formula	case	theory	remark	smallest-magnitude principal value of the ⁷⁵As hyperfine tensor [MHz]	principal HFCC A(⁷⁵As), intermediate in magnitude [MHz]	⁷⁵As principal hyperfine coupling constant of largest magnitude [MHz]
zinc-blende GaAs	P on the Ga site, charge +1, spin 1/2, about C3v symmetry, nucleus: As with 1 P at 2.46 Å and 3 Ga at 2.48 to 2.49 Å, with the most spin, mean of 3 alike	HSE06	the isotropic part lacks core polarization; in a test radical the isotropic part was over 25% off the all-electron value	195	196	351
4H-SiC	As on the Si site complexed with O on the C site, 4H polytype, charge +2, spin 1/2, on the hexagonal site of C and the quasi-cubic site of Si, about Cs symmetry, nucleus: As with 3 C at 1.90 Å, part of the defect and with the most spin	HSE06	the isotropic part lacks core polarization; in a test radical the isotropic part was over 25% off the all-electron value	820	821	1429